At the r²SCAN level, cubic NiScAs (F-43m) shows a mean atomic volume of 16.2 Å³/atom.
At the r²SCAN level, NaBaVO4 (Cmcm) shows a mean atomic volume of 16.0 Å³/atom.